Computed values

formula	symmetry	case	method	remark	result
Ca2Pt3Zn	R-3m, rhombohedral	-	r²SCAN+SOC	-	V/N 18 A^3/atom
TiNi4Ga	F-43m, cubic	same cell size and shape as ZrNi4Ga	BEEF-vdW	-	DOS near EF (about ±0.2 eV) 1.037 states/eV per atom
YCoSn2	Cmcm, orthorhombic	-	r2SCAN	-	DOS near EF (about ±0.2 eV) 0.457 states/eV per atom
Sc2HfZn6	P6/mmm, hexagonal	-	r2SCAN	-	DOS near EF (about ±0.2 eV) 0.680 states/eV per atom
Zn2Ge	Fm-3m, cubic	-	RPA@r²SCAN	-	ΔHf 0.1 eV per atom
CsLiCdTe2	I-4m2, tetragonal	-	LAK	-	theoretical lowest direct band-gap energy E_dir 2.052 eV
orthorhombic Cu2GeSe3	-	+1% (001) biaxial strain, out-of-plane dimension fixed	r2SCAN	-	DOS near EF (about ±0.2 eV) 0.138 states/eV per atom; strain-induced change in total energy 1.959 meV per atom; average in-plane stress (σxx + σyy)/2 (tensile > 0) 1.413 GPa
Sc2MnFeAu8	I4/mmm	-	AM05	doubtful: it includes the strain energy of another functional's geometry	ΔHf -0.3 eV per atom
TiRu4Pt	F-43m, cubic	-	PBEsol	-	frequency of the lowest Γ-point optical mode (negative values denote imaginary frequencies) -104.7 cm⁻¹
CaCo2SiSb	I4mm, tetragonal	-	HSE06	-	DOS near EF (about ±0.2 eV) 0.230 states/eV per atom
TiIr4Al3	I4/mmm	-	AM05	doubtful: it includes the strain energy of another functional's geometry	ΔHf -0.9 eV per atom
BeZnSi2Sb2P2	C2, monoclinic	-	PET-OMat-S (machine-learned potential)	-	K0 67 GPa
B2NP	Pmc2_1, orthorhombic	+1.2% isotropic strain within the (001) plane	HSE06	-	theoretical energy gap 1.9 eV
ordered Hf0.5Zr0.5SeS0.25Te0.75	Pm, monoclinic	-	r²SCAN+D3(BJ)	doubtful: the cell and its end members may not have kept one structure	ΔE_mix vs. Pm Hf2Zr2S5Te3 and Pm Hf2Zr2Se5Te3 0.564 meV per atom
Cu2MgSiTe4	I-42m	-	SCAN	-	hole eff. mass (directional harmonic avg.) 0.237 m₀
GaB4N3P2	Imm2, orthorhombic	-	GFN1-xTB (tight binding)	-	theoretical lowest direct band-gap energy E_dir 2.127 eV
BaAg2TiF8	P2/m, monoclinic	-	r2SCAN	-	a 4.524 Å; cell parameter along the b axis 7.613 Å; unit-cell parameter c 5.510 Å; ρ_calc 4.866 g/cm^3; mean nearest-neighbor separation 2.103 Å; β (conventional cell) 96.06 °
Mn2N	P6_3/mmc, hexagonal	+1.2% isotropic strain within the (0001) plane	MACE-MPA-0 (machine-learned potential)	-	frequency of the lowest Γ-point optical mode (negative values denote imaginary frequencies) 103.2 cm⁻¹
B2 MnRh	-	+2.4% (110) biaxial strain, out-of-plane dimension fixed	HSE06	-	frequency of the lowest Γ-point optical mode (negative values denote imaginary frequencies) 188.2 cm⁻¹
MnNiO2	Cmmm, orthorhombic	under 12 GPa	PBEsol	-	frequency of the lowest Γ-point optical mode (negative values denote imaginary frequencies) -61.02 cm⁻¹
ordered In0.4Al0.6As0.6P0.4	R3m, rhombohedral	-0.5% isotropic strain within the (0001) plane	r2SCAN	-	a 4.060 Å; unit-cell parameter c 50.03 Å; ρ_calc 4.165 g/cm^3; mean nearest-neighbor separation 2.433 Å; shortest As nearest-neighbour distance 2.460 Å; longest As–neighbour distance in the first coordination sphere 2.637 Å
Ni3FeAl4	P4/mmm, tetragonal	-	vdW-DF-C09	-	DOS near EF (about ±0.2 eV) 0.599 states/eV per atom
LiAuH2	R-3m	-	vdW-DF2	-	ΔHf -0.3 eV per atom
ordered ReSTe0.75Se0.25	R3m, rhombohedral	+0.5% isotropic strain within the (0001) plane	HSE06	-	theoretical energy gap 0.5 eV